ωB97M-V without VV10//ωB97X-D3(BJ) run on gaseous V(NMe2), name: (dimethylamido)vanadium finished: μ = 0.72 D
PBE0-D3(BJ) run on gaseous ZnI2 finished: electric dipole moment = 0.00 D, HOMO eigenvalue = -7.86 eV, theoretical ΔE_HOMO-LUMO = 5.98 eV, E_ZPE = 3.8 kJ mol⁻¹, S°_298 = 309 J/(mol K), harmonic wavenumber of the strongest infrared band = 344 cm^-1